Crystal; Space group; System; Method; Remark; Result; experiment
calcite calcium carbonate; R-3c; -1.5% [0001] uniaxial strain; PET-OMAD-S (machine-learned potential); -; "E(ε) − E(0) 0.479 meV per atom; uniaxial stress σ (positive in tension) -0.796 GPa"; -
L12 ZrIr3; Pm-3m; -; GGA-PBEsol; -; "unit-cell edge length a 3.933 Å; ρ 18.23 g/cm^3; mean NN distance 2.781 Å"; a = 3.943 Å (Cu3Au type)
InB3N4; P-43m; -; GFN1-xTB (tight binding); without LO-TO splitting; highest optical phonon frequency at Γ 892 cm⁻¹; -
aluminum arsenide; -; -1% [001] uniaxial strain; PBEsol on HSE06 bands + SOC; -; "electron mobility (directional average, 300 K) 522.8 cm²/(V s); electron mobility parallel to the applied stress at 300 K 269.2 cm²/(V s); μn (⊥ stress, avg., 300 K) 649.5 cm²/(V s); Tr(μh)/3 at T = 300 K 220.1 cm²/(V s); longitudinal hole mobility μh (along the stress, T = 300 K) 257.5 cm²/(V s); mean transverse hole mobility μh (⊥ loading axis, T = 300 K) 201.4 cm²/(V s)"; unstrained AlAs (zincblende, F-43m): electron mobility = 280 cm²/(V s) (300 K), hole mobility = 0.02 m²/(V s) (298 K)